Computed values

Within r²SCAN+rVV10, AgGa6Br6Cl5 (P1) is found to have a magnetic moment of 0.00 μB per atom.

BaMn(PO4)2 (C2/m) was studied in r²SCAN+U, where its formation energy equals -2.63 eV per atom.

Within r²SCAN+rVV10, the (100) surface of Ba4As2Te (Pnma) is found to have a surface energy of 0.58 J/m².

MgTe (F-43m) was studied in r2SCAN, where its density equals 3.73 g/cm³, its energy above competing phases equals -525 meV/atom and its cohesive energy equals 3.05 eV/atom. In the lab, MgTe (phase not stated) shows a cohesive energy of 132 kcal/mol (four-coordinate structure). In the lab, MgTe (β, wurtzite, P63mc) shows a density of 3.81 g/cm³.

Within r2SCAN, rhombohedral Hf2N5RbZr2 (R-3m, no. 166) is found to have a density of 8.55 g/cm³, an energy above competing phases of 16 meV/atom, a cohesive energy of 6.58 eV/atom and a states at Fermi level of 0.15 per eV per atom.

The (111) facet of monoclinic Cs8N22O2 (Pc, no. 7) was studied in r2SCAN, where its surface energy equals 0.15 J/m².

Within r2SCAN, cubic LiPt4Sn7 (P-43m, no. 215) is found to have a bulk modulus of 101 GPa.

Hg2TaF6 (P-31c) was studied in r²SCAN+rVV10, where its density equals 7.97 g/cm³, its energy above competing phases equals 20 meV/atom, its cohesive energy equals 4.35 eV/atom and its states at Fermi level equals 0.06 per eV per atom.